Na2O9Ti3V (C2/m) was studied in PBE+U, where its largest spin moment on one atom equals 1.020 μB.
Al3AsGa3N5 (Cm) (biaxial ε∥ = +1%, (001) plane) was studied in MACE-MPA-0 (machine-learned potential), where its volume equals 13 Å³/atom.